Mg4La2NiAu (Amm2) by r2SCAN → DOS near E_F (about ±0.4 eV) 0.578 states/eV per atom
La2NbIr4Ge3 (No. 115), neutral missing Ge atom (4-fold site), 30-atom cell, from the pure elements by r2SCAN → defect formation energy 3.29 eV
HfSnGe2O8 (Imm2) by MACE-MPA-0 (machine-learned potential) → lowest optical-branch frequency at the BZ center (negative for an imaginary mode) 91.17 cm^-1
Y3CTe (Cmcm), (110) surface, 14.6 Å film by LDA (remark: doubtful: it includes the strain energy of another functional's geometry) → E_surf 1.35 J m-2